Simulation summary

* CdSnAsSb (R3m), In substituting for Cd, 1 in 7: r²SCAN cell length a 4.489 Å, unit-cell edge length c 21.92 Å, mean distance between the dopant and its 4 nearest neighbours 2.724 Å, ΔV/V (per-atom volumes) 0.624 %
* FeAc2N3 (Immm): SCAN+rVV10 highest spin magnetic moment among all atomic sites 2.538 μ_B
* Co3Fe2Ge (P-3m1): r²SCAN (remark: doubtful: it includes the strain energy of another functional's geometry) enthalpy of formation -0.2 eV/atom
* Ga8Te3Se3S2 (Cm), neutral S vacancy (site 1 of 2), 32-atom cell, from the pure elements: LDA (remark: doubtful: it includes the strain energy of another functional's geometry) formation energy 3.2 eV